* SiMe2(NMe2)2 adsorbed on hydroxylated anatase TiO2(001), with 4.7 terminal OH per nm², adsorbed without dissociation, 0.78/nm²: rev-vdW-DF2//r²SCAN+rVV10 (remark: not checked against measurements; the real surface's reconstruction is left out; at best metastable, as a reacted form is lower in r2SCAN+rVV10) adsorbate binding energy E$_b$ (more negative = stronger binding) -0.72 eV